Calculated properties

With r2SCAN meta-GGA, we obtain for Dy3Co6Sn5 (Immm, #71) a mean atoms-in-molecules (AIM) basin volume for Dy of 17.1 Å3, a mean atoms-in-molecules (AIM) basin volume for Co of 14.8 Å3 and a mean atoms-in-molecules (AIM) basin volume for Sn of 23.8 Å3. With r2SCAN meta-GGA, we obtain for Ta5Ru6Zn (Cmmm, #65) a partial DOS of Ta 5d states at EF per eV and Ta atom of 0.91, a partial DOS of Ru 4d states at EF per eV and Ru atom of 0.76 and a partial DOS of Zn 3d states at EF per eV and Zn atom of 0.006. With r2SCAN meta-GGA, we obtain for Mn2GaB2 (Cmmm, #65) a partial DOS of Mn 3d states at EF per eV and Mn atom of 0.51, a partial DOS of Ga 4s states at EF per eV and Ga atom of 0.015, a partial DOS of Ga 4p states at EF per eV and Ga atom of 0.16 and a partial DOS of B 2p states at EF per eV and B atom of 0.10. Calculations on YCo3P2 (Pmmn, #59) with r2SCAN meta-GGA yield a bulk elastic modulus of 183 GPa.